RbCO2 (Pbam, No. 55) | DFT-r2SCAN | ΔEf -1.7 eV per atom
Mn6Co5Ni (Immm) | r2SCAN+rVV10 | ΔEf -0.2 eV per atom
Sr2Sn3O8 (C2/m, No. 12) | N12 | ΔEf -2.1 eV per atom
ordered Hf0.5Zr0.25Ti0.25PdGe2 (I4mm, No. 107) | DFT (LDA) (remark: doubtful: it includes the strain energy of another functional's geometry) | ΔEf -0.6 eV per atom
ordered CuIn0.5Al0.5SSe (C2, No. 5) | MACE-MPA-0 (machine-learned potential) | ΔEf -0.6 eV per atom
CdHg4Se2Te3 (R3m) | DFT (LDA) | ΔEf -0.2 eV per atom
Hf2Nb4C3 (C2/m, No. 12) | PET-OMat-S (machine-learned potential) | ΔEf -0.6 eV per atom
Al8N4As3P (Cm, No. 8) | DFT-HSE06 (remark: doubtful: it includes the strain energy of another functional's geometry) | ΔEf -0.7 eV per atom
Zr5TiN6 (P-6, No. 174) | MACE-MPA-0 (machine-learned potential) | ΔEf -1.4 eV per atom
W2Se3Te (P2/m) | DFT (LDA) (remark: doubtful: it includes the strain energy of another functional's geometry) | ΔEf -0.5 eV per atom
LaFeCoB2 (I-4m2, No. 119) | DFT-PBEsol | ΔEf -0.5 eV per atom
Mg2Zn4Se4TeS (Cm, No. 8) | vdW-DF3-opt2 | ΔEf -0.8 eV per atom
Sc4PdNi3 (R-3m) | DFT-HSE06 (remark: doubtful: it includes the strain energy of another functional's geometry) | ΔEf -0.6 eV per atom
TaMo3C4 (Pm-3m, No. 221) | DFT (LDA) | ΔEf -0.1 eV per atom
CaCd3Zn2N2As2 (Pm, No. 6) | DFT-r2SCAN | ΔEf -0.2 eV per atom
Nb4Ru8LiIn3 (Pm-3m, No. 221) | revTPSS (remark: doubtful: it includes the strain energy of another functional's geometry) | ΔEf -0.2 eV per atom
VNi2Ga (I4/mmm) | PET-OMat-S (machine-learned potential) (remark: doubtful: it relaxed to a cell whose proportions differ from the given one's by over 8%) | ΔEf -0.3 eV per atom
NaReF6 (Fm-3m) | SevenNet-0 (machine-learned potential) | ΔEf -2.4 eV per atom
ScNiC2 (P4/nmm, No. 129) | DFT-HSE06 (remark: doubtful: it includes the strain energy of another functional's geometry) | ΔEf -0.3 eV per atom
Mg3V2O8 (magnesium orthovanadate) (R-3m, No. 166) | RPA@r2SCAN | ΔEf -2.7 eV per atom
TaS5 (P2_1/m, No. 11) | MACE-MPA-0 (machine-learned potential) (remark: doubtful: it includes the strain energy of another functional's geometry) | ΔEf -0.5 eV per atom
Al2O3 (alumina) (P2_1/c, No. 14) | DFT-HSE06 | ΔEf -3.1 eV per atom [measured: Al2O3 (α (corundum), R-3c): formation enthalpy = -1669.8 kJ/mol (298 K)]
W3Cr (Fm-3m) | DFT (LDA) | ΔEf 0.1 eV per atom
SrAgIn2Sn (I4mm, No. 107) | PET-OMat-S (machine-learned potential) | ΔEf -0.4 eV per atom